At the DD-PBE0 on HSE06 geometries level, N_O in monoclinic hafnium oxide (charge +2, spin 1/2, on the O site with 3 Hf at a mean 2.08 Å, about C1 symmetry, nucleus: Hf with 7 O at 2.03 to 2.26 Å, 3.09 Å from the atom with the most spin) (remark: the isotropic part lacks core polarization) shows an isotropic hyperfine coupling constant of ¹⁷⁷Hf of 24.9 MHz and a ¹⁷⁷Hf dipolar HFC A_dip (A∥ = A_iso + 2A_dip) of 2.65 MHz.